Computed values

Compound	Symmetry	Theory	Result
Hg2Rh2Ba3	C2/m	r2SCAN	mean ε2 over 800–2500 nm (interband only, no Drude term) 24
Bi2Y3Se	P-3m1	r2SCAN+rVV10	reflectance (λ = 450 nm) 39 %; reflectance (λ = 550 nm) 40 %; reflectance (λ = 633 nm) 38 %; reflectance (λ = 650 nm) 38 %
antiperovskite InMn3N	-	r2SCAN	compression modulus 103 GPa
Zn4La5Ge	P4/mmm	r2SCAN	reflectance (λ = 450 nm) 56 %; reflectance (λ = 550 nm) 61 %; reflectance (λ = 633 nm) 58 %; reflectance (λ = 650 nm) 58 %